[r²SCAN] GaSb (F-43m) at 6.25% Mg occupancy of the Ga site (1.1×10²¹ Mg atoms per cm³), periodic array of neutral dopants, at the undoped r2SCAN+rVV10 lattice, no spin-orbit coupling (remark: the same calculation in HSE06 missed its lab check): BM shift (undoped host, RBA, same hole density p) = 0.711 eV, optical m* (undoped host, RBA, same hole density p) = 0.348 m₀, bare plasma energy for the same number of holes in the rigid bands of the undoped host = 2.09 eV
[r²SCAN+rVV10] clean In₀.₅Ga₀.₅As(110) surface, etch step CH3Cl(g) → CH3 (on 1 As) + Cl (on 1 In) (CH3Cl breaking its C-Cl bond), 1.46 nm² cell (remark: the alloy is an ordered stand-in): ZPE correction to the activation energy from the adsorbed state = -0.04 eV, zero-point energy correction to the TS energy with respect to the isolated reactants = -0.01 eV, zero-point vibrational energy (ZPVE) correction to the pre-reaction adsorption energy = 0.03 eV, ZPE correction to the reaction energy (separated reactants → product) = 0.01 eV
[r²SCAN on HSE06 geometries] hexagonal La₂O₃ [P3̄m1, #164], F_{O}–v_{O} center, charge -2, spin 3/2, on the O site with 6 La at a mean 2.73 Å and the O site with 4 La at a mean 2.39 Å, about Cs symmetry, nucleus: La with 6 O at 2.31 to 2.73 Å and 1 F at 2.96 Å, 3.83 Å from the atom with the most spin (remark: hardly checked against measurements for such a metal; the ground state is unsure; the orbital term is left out, and may be large; the isotropic part lacks core polarization): ¹³⁹La Fermi contact hyperfine coupling = 81.4 MHz, ¹³⁹La dipolar hyperfine term A_dip (A∥ = A_iso + 2A_dip) = 8.07 MHz
[DD-r²SCAN] cubic Y₂O₃, Ge_{Y}–Si_{Y} center, in its lowest form at each charge (remark: not checked against measurements): relaxation volume of the defect with charge 0 = -9.1 Å^3, minimum dE_f/dε over defect orientations for biaxial tensile strain in the (001) plane, charge state 0 = 35 meV/%, largest (most positive or least negative) strain derivative of the formation energy among defect orientations, (001) biaxial tension, q = 0 = 119 meV/%, dE_f/dε for uniaxial stress ∥ [110] (ε > 0 in tension, q = 0, min. over orientations) = 2 meV/%, maximum ∂E_form/∂ε over orientations, uniaxial tension along [110] with lateral relaxation, charge state 0 = 76 meV/%
[HSE] theta-Al₂O₃, N_{O}–v_{Al} center, charge 0, spin 1, on the Al site with 4 O at a mean 1.77 Å and the O site with 3 Al at a mean 1.83 Å, about Cs symmetry, nucleus: O with 4 Al at 1.84 to 1.99 Å, 2.55 Å from the atom with the most spin, mean of 2 alike: l = 1 component of the spin population in the atom's PAW sphere = 0.015 electrons
[r²SCAN] ZnS [F4̄3m, #216], S substituting for Zn at the Zn core of a 30° Shockley partial, Burgers vector 1/6⟨112⟩, line along ⟨110⟩, glide plane (111), core structure: glide set, unreconstructed, one defect per 15.2 Å of line (remark: this method missed its lab check in Si; includes the potential of a charged line, which depends on the cell): binding energy to the dislocation (positive = attractive) for a mid-gap Fermi level, charge state -2 at the core and 0 in the bulk = 2.71 eV, Eb to the dislocation (q = -1, Eb > 0 attractive) = 2.37 eV, Eb to the dislocation (q = -2, Eb > 0 attractive) = 3.32 eV
[RPBE on rescaled r²SCAN geometries] Ti₅Si₃ [P6₃/mcm, #193], Ar bound to the Si vacancy, Ar next to 8 Ti, including the vacancy's formation, Ar taken from Ar gas, removed Si referred to the pure element (remark: not checked against measurements): dissolution energy neglecting zero-point vibrations = 8.25 eV, energy of solution corrected for zero-point vibrations using r2SCAN frequencies = 8.28 eV
[r²SCAN] amorphous In-Ga mixed oxide with a molar In-to-Ga ratio of 2:1, O atom (bonded to 4 In; 2.82 Å from the defect) at an O vacancy holding one H (charge -1; as H on metal; the missing O was bonded to 2 In and 2 Ga; nearest metals In at 1.9 Å, Ga at 1.9 Å, Ga at 2.1 Å, In at 2.6 Å and Ga at 3.5 Å) (remark: such values missed their lab check; a learned potential made the glass; metals trap two of the electrons, and in HSE06 such forms are almost never as stable as charge +1): ¹⁷O NMR quadrupolar coupling parameter C_Q = -2.06 MHz, electric field gradient asymmetry parameter = 0.45